Calculated properties

Calculations on a Cd–Li defect pair (Cd$_\text{Ga}$–Li$_\text{i}$) in gallium nitride (GaN) (charge +1, spin 1/2, about Cs symmetry, nucleus: Ga with 4 N at 1.94 to 1.95 Å, 1.95 Å from the atom with the most spin) with HSE06 (remark: the isotropic part lacks core polarization) yield a ⁶⁹Ga A-tensor eigenvalue of least magnitude of -79.9 MHz, a ⁶⁹Ga A-tensor eigenvalue of intermediate magnitude of -83.8 MHz and a gallium-69 hyperfine parameter along the principal axis of strongest coupling of -85.9 MHz.